We ran PET-OMat-S (machine-learned potential) on Au8Ba6Pd8PtRu (space group No. 3) and found that its arithmetic mean of the Voigt and Reuss shear moduli is 29.75 GPa, its VRH Young's modulus is 79.38 GPa, its maximum zone-centre vibrational frequency of the computational cell is 176.2 1/cm, its excess enthalpy over a mechanical mixture of P2 Ba3PtPd4Au4 and P2 Ba3RuPd4Au4 is -2.829 meV/atom, its ν_VRH is 0.334 and its longitudinal wave velocity of the polycrystalline aggregate is 3.282 km s⁻¹. When the point defect Gd_Y in IrYZn (space group No. 157) (substitution level 1/9) is calculated with DFT (r2SCAN), the substitutional energy is 0.17 eV. We ran AM05 on the point defect Pb_Bi in BiF6Mo (space group No. 148) (substitution level 1/4) and found that its total magnetization of the cell is 11 μB and its maximum site-projected spin moment is 2.528 μB. We ran PET-OMat-S (machine-learned potential) on Al2Ga2HgMgS6Se2 (space group No. 1) and found that its incompressibility is 37 GPa.